First-principles data

crystal	symmetry	case	method	average C–Si bond length (3 bonds of the defect C, 64-site supercell, single k-point) [Å]	average S–Si bond length (3 bonds of the defect S, 64-site supercell, single k-point) [Å]
diamond cubic Si	Fd-3m	pair made of a substitutional C impurity and a substitutional S impurity, charge state 0, C_3v symmetry	PBEsol at r2SCAN's lattice	1.875	2.320